{"formula": "monoclinic ScSbS₃", "sg": "#11", "xc": "optB86b-vdW", "ΔEf [eV/atom]": -1.1}
{"formula": "tetragonal ThP₂S₆", "sg": "#84", "xc": "HSE06", "computed smallest direct band-gap energy Eg,dir [eV]": 3.62, "computed band gap including spin-orbit coupling [eV]": 3.47}
{"formula": "tetragonal La₄In₂N (lanthanum indium nitride)", "sg": "#139", "xc": "r²SCAN+rVV10", "mean atomic volume [Å^3/atom]": 30}
{"formula": "tetragonal Ti₅SiSb₂", "sg": "#140", "xc": "PBEsol", "modulus of elasticity in shear [GPa]": 75, "modulus of elasticity in tension [GPa]": 189}
{"formula": "orthorhombic ZrSnO₄ (zirconium tin oxide)", "sg": "#65", "xc": "an optimally tuned hybrid with spin-orbit coupling", "computed VBM–CBM gap [eV]": 4.6}
{"formula": "monoclinic intermetallic Fe₅CoGa₆", "sg": "#10", "xc": "r2SCAN", "max. atomic moment [Bohr magnetons]": 2.65, "saturation magnetization [T]": 0.00, "absolute DOS spin polarization at EF [%]": 0.00}
{"formula": "tetragonal ZrSiPo", "sg": "#129", "xc": "r2SCAN", "ΔEf [eV/atom]": -0.7}
{"formula": "tetragonal intermetallic Sc₃Cu₂Ga", "sg": "#123", "xc": "r2SCAN", "crystal density [g/cm3]": 5.23, "E_hull (compound itself excluded from the hull) [meV/atom]": 13, "cohesive energy Ec [eV/atom]": 4.19, "Fermi-level density of states [per eV per atom]": 0.63}